Computed values

SrSiH (No. 166) by DFT-r2SCAN => density 3.25 g/cm³, energy above competing phases 32 meV/atom, cohesive energy 3.44 eV/atom, states at Fermi level 0.17 per eV per atom
tricesium phosphate (Cs₃PO₄) (No. 121) by DFT-r2SCAN (remark: without LO-TO splitting) => highest zone-center phonon 972 cm-1
NiCa₂LiN₂ (No. 47) by DFT-r2SCAN => volume 15.1 Å³/atom
BaNiO2 (Cmcm) by r2SCAN+rVV10 => density 6.14 g/cm³, energy above competing phases -68 meV/atom, cohesive energy 5.32 eV/atom
SnCoF₆ (No. 148) by r2SCAN+U => magnetic moment 0.00 μB/atom
Ga₂PSCl (No. 31) by r2SCAN+D4, averaged at 300 K => mean hole mass 0.40 mₑ
Th2Bi (I4/mmm) by isotropic Eliashberg theory in r2SCAN => superconducting temperature by isotropic Eliashberg theory in r2SCAN 0.0 K
thallium tellurite (Tl₂TeO₃) (No. 5) by optB86b-vdW => formation energy -0.95 eV/atom
PbMgAu2S4 (I-4) by r2SCAN+rVV10 => density 6.52 g/cm³, energy above competing phases 287 meV/atom, cohesive energy 3.45 eV/atom, states at Fermi level 0.11 per eV per atom
C15 Ir₂Ca (No. 227) by DFT-r2SCAN => largest atomic moment 0.24 μB, magnetisation 0.10 T, size of the spin polarisation at Fermi level 2 %, lead of parallel spins over the best other order 5 meV per magnetic atom
strontium hydride (SrH₂) (No. 225) by DFT-r2SCAN => magnetic moment 0.00 μB/atom
PbTeO3 (P21/m) by r2SCAN+rVV10 => change of the mean refractive index with pressure 33.94 10⁻³ per GPa, largest stress-optic coefficient 57.7 per TPa, largest acousto-optic figure of merit for longitudinal sound 175.97 10⁻¹⁵ s³/kg, largest Brillouin figure n⁷p²/ρv 1282.3 10⁻⁹ m² s/kg
Al₁₆Ru₇Sc₆ (No. 225) by DFT-r2SCAN => magnetic moment 0.00 μB/atom
Sc₃La₅O₁₂ (No. 2) by DFT-r2SCAN => volume 14.4 Å³/atom
Nb₄Ac₃YO₁₆ (No. 81) by r2SCAN+rVV10 => change of the mean refractive index with pressure 4.74 10⁻³ per GPa, largest stress-optic coefficient 15.9 per TPa, largest acousto-optic figure of merit for longitudinal sound 2.46 10⁻¹⁵ s³/kg, largest Brillouin figure n⁷p²/ρv 122.4 10⁻⁹ m² s/kg
Sc₂CSb (No. 194) by DFT-r2SCAN => energy above competing phases 5 meV/atom, states at Fermi level 0.27 per eV per atom
ZrMgLi₂S₄ (No. 12) by DD-r2SCANH with spin-orbit coupling => calculated band gap 2.56 eV
Na₆C₂N₄ClF (No. 164) by DFT-HSE06 (remark: without LO-TO splitting) => highest zone-center phonon 2073 cm-1
parapierrotite (TlSb₅S₈) by r2SCAN+rVV10 => magnetic moment 0.00 μB/atom
HfGeS (No. 129) by r2SCAN+rVV10 => share of sunlight that a flat surface absorbs 53 %, plasmonic quality −ε1/ε2 at 633 nm 0.00, reflectance at 633 nm 42 %, transmittance of daylight through a film 10 nm thick 31 %, contrast of the reflectance between polarisations at 633 nm 1 points, ratio of the second-greatest to the greatest of the three principal plasma energies 1
Hg₃Cu₆Sb₄S₁₂ (No. 146) by harmonic phonons in HSE06 (as a correction to r2SCAN's) => mean force constant of Cu by HSE06 52 N/m, root-mean-square displacement of Cu along one axis at 298 K by HSE06 0.141 Å
HgSc₂H₂ (No. 139) by DFT-r2SCAN => magnetic moment 0.00 μB/atom
HfGeSb₂Te₆ (No. 8) by r2SCAN+rVV10 => density 6.50 g/cm³, energy above competing phases 29 meV/atom, cohesive energy 3.48 eV/atom
TiHgK₂O₄ (No. 38) by DD-r2SCANH with spin-orbit coupling => excess of the least direct gap over the band gap by DD-r2SCANH 0.70 eV